Calculated properties

- amorphous SiO2 surface with 4.1 OH groups per nm², band of the torsion of CH3 bonded to N (mixed with the skeletal bend at Si bonded to two C, N and O; skeletal bend at Si bonded to four O; 2 modes per cell) at the reacting site after the step O-H* + SiMe3(NMe2) → O-SiMe2(NMe2)* + CH4, simulation cell of 1.5 nm²: GGA-PBEsol (remark: not checked against measurements; one small patch, and a learned potential made the glass; the product may have lower forms; less sure, as it couples to atoms that were held) IR intensity per cell with the field normal to the surface 1.8 km/mol
- clean Si(111)-2×2 with adatoms, band of the antisymmetric deformation of SiH3 bonded to Si (4 modes per cell) at the reacting site after the step Si2H6(g) → SiH3* + SiH3* (at an adatom and the nearest rest atom (bare Si and bare Si)), simulation cell of 1.5 nm²: GGA-PBEsol (remark: not checked against measurements; the product may have lower forms; rough, from few k-points) in-plane IR intensity per cell (x + y) 220 km/mol